DFT results

Compound & Space group & Case & Functional & Remark & Result \\
\hline
Hf2Ti2Cr3N7 & R3m & - & r²SCAN+rVV10 & doubtful & electronic DOS in a window of about ±0.4 eV centered on the Fermi energy 0.272 states/eV per atom; spin polarisation in the vicinity of the Fermi level -27.75 %; highest spin moment of any atom 2.364 Bohr magnetons \\
In₂ZnPdPt₂Hf₃ & Cm & neutral Zn self-interstitial (Znᵢ), 27-site supercell & vdW-DF2 & - & electronic DOS in a window of about ±0.4 eV centered on the Fermi energy 0.434 states/eV per atom \\
Ta₄ZrC₅ & I4/mmm & neutral Ta-site vacancy (VTa) (site 1 of 2), 50-site supercell & r²SCAN & - & electronic DOS in a window of about ±0.4 eV centered on the Fermi energy 0.256 states/eV per atom \\
TiZrGeSi₃ & C222₁ & neutral Zr antisite on the Si site (ZrSi) (14-fold site), 36-site supercell & PBEsol & - & electronic DOS in a window of about ±0.4 eV centered on the Fermi energy 0.416 states/eV per atom \\
GaZn₃Sr & I4mm & neutral Sr-site vacancy (VSr), 25-site supercell & HISS & - & electronic DOS in a window of about ±0.4 eV centered on the Fermi energy 0.358 states/eV per atom \\
In₆CP₂ & P-1 & - & r²SCAN & - & electronic DOS in a window of about ±0.4 eV centered on the Fermi energy 0.266 states/eV per atom \\
Mg2ZrIr3 & P2/m & - & r²SCAN+SOC & - & electronic DOS in a window of about ±0.4 eV centered on the Fermi energy 0.307 states/eV per atom \\
Y₄Mg₅Ca & P4/mmm & neutral Y-site vacancy (VY) (8-fold site), 40-site supercell & MS-PBEl & - & electronic DOS in a window of about ±0.4 eV centered on the Fermi energy 0.957 states/eV per atom \\
TaSe2 & P-6m2 & Ga substituting for Ta (site 3 of 3), 1 in 12 & rVV10 & - & electronic DOS in a window of about ±0.4 eV centered on the Fermi energy 0.614 states/eV per atom \\
VZr₂Se₆ & - & Br-for-Se substitution (Br(Se)) in a sheet, substitution level 1/24 & EV93 & - & electronic DOS in a window of about ±0.4 eV centered on the Fermi energy 0.406 states/eV per atom; spin polarisation in the vicinity of the Fermi level 80.22 %; highest spin moment of any atom 1.395 Bohr magnetons \\
PtYP & P-6m2 & - & LDA & - & electronic DOS in a window of about ±0.4 eV centered on the Fermi energy 0.395 states/eV per atom \\
AuYSi & P-6m2 & neutral Si antisite on the Au site (SiAu), 36-site supercell & HSE12s & - & electronic DOS in a window of about ±0.4 eV centered on the Fermi energy 0.407 states/eV per atom \\
Ag₁₅Pt & P-6m2 & - & SG4 & - & electronic DOS in a window of about ±0.4 eV centered on the Fermi energy 0.311 states/eV per atom \\
dititanium carbide (Ti₂C) & I4₁/amd & Si-for-C substitution (SiC), substitution level 1/8 & OFR2 & - & electronic DOS in a window of about ±0.4 eV centered on the Fermi energy 0.604 states/eV per atom \\
Heusler Ni₂LiGe & Fm-3m & Au-for-Ni substitution (AuNi), substitution level 1/16 & r²SCAN-L & - & electronic DOS in a window of about ±0.4 eV centered on the Fermi energy 0.590 states/eV per atom \\
WTa₂ZrC₄ & I-4m2 & neutral Zr-site vacancy (VZr), 32-site supercell & vdW-DF2 & - & electronic DOS in a window of about ±0.4 eV centered on the Fermi energy 0.272 states/eV per atom \\
OsTa₃ & P4/mmm & - & PBEsol & - & electronic DOS in a window of about ±0.4 eV centered on the Fermi energy 0.487 states/eV per atom \\
Hf2Cu2Ga & P4/mbm & - & BEEF-vdW & - & electronic DOS in a window of about ±0.4 eV centered on the Fermi energy 0.649 states/eV per atom \\
Zn₈Zr₃Sc & P3m1 & - & SG4 & - & electronic DOS in a window of about ±0.4 eV centered on the Fermi energy 0.944 states/eV per atom \\
scandium monotelluride (ScTe) & P6₃/mmc & (11-20) face, 10.2 Å thick film & HISS & - & electronic DOS in a window of about ±0.4 eV centered on the Fermi energy 0.533 states/eV per atom \\
As₈Se₃ & R-3m & - & r²SCAN+D3(BJ) & - & electronic DOS in a window of about ±0.4 eV centered on the Fermi energy 0.102 states/eV per atom \\
WPt9In2 & P4/mmm & neutral In vacancy, 24-atom cell & r²SCAN & - & electronic DOS in a window of about ±0.4 eV centered on the Fermi energy 0.626 states/eV per atom \\
ScCaSb & P4/nmm & neutral Xe interstitial (Xeᵢ), 24-site supercell & r²SCAN & - & electronic DOS in a window of about ±0.4 eV centered on the Fermi energy 0.778 states/eV per atom \\
UNiGa5 & P4/mmm & - & HSE12s & not the ground state & electronic DOS in a window of about ±0.4 eV centered on the Fermi energy 0.304 states/eV per atom; spin polarisation in the vicinity of the Fermi level -11.63 %; highest spin moment of any atom 1.915 Bohr magnetons \\
Sn2HgS3 & I4/mmm & neutral Hg vacancy, 30-atom cell & PBEsol & - & electronic DOS in a window of about ±0.4 eV centered on the Fermi energy 0.261 states/eV per atom \\
Mg5In4Ga & P4/mmm & - & r²SCAN+D3(BJ)-ATM & - & electronic DOS in a window of about ±0.4 eV centered on the Fermi energy 0.345 states/eV per atom \\
Ru₂GdSi₂ & I4/mmm & Ga-for-Si substitution (GaSi), 10% Ga doping & PBEsol+SOC & - & electronic DOS in a window of about ±0.4 eV centered on the Fermi energy 0.583 states/eV per atom; total spin moment per cell 35.47 Bohr magnetons; highest spin moment of any atom 6.775 Bohr magnetons; maximum absolute local orbital moment 0.026 Bohr magnetons \\
Bi₂RuNaO₆ & R3 & S-for-O substitution (SO) (3-fold site), substitution level 1/18 & BLYP & - & electronic DOS in a window of about ±0.4 eV centered on the Fermi energy 0.485 states/eV per atom \\
CaMg2La & Fm-3m & neutral Ca vacancy, 32-atom cell & r²SCAN+SOC & - & electronic DOS in a window of about ±0.4 eV centered on the Fermi energy 0.847 states/eV per atom \\
GaPd₇As₂Te₂ & I4/mmm & - & AM05 & - & electronic DOS in a window of about ±0.4 eV centered on the Fermi energy 0.338 states/eV per atom \\
Cu₂TiGe & P4/mmm & neutral Ti-site vacancy (VTi), 32-site supercell & r²SCAN & - & electronic DOS in a window of about ±0.4 eV centered on the Fermi energy 0.564 states/eV per atom \\
Mg₂Ca₆Sr & P4/mmm & Cd-for-Ca substitution (CdCa) (site 2 of 3), substitution level 1/24 & HSE06 & - & electronic DOS in a window of about ±0.4 eV centered on the Fermi energy 0.844 states/eV per atom \\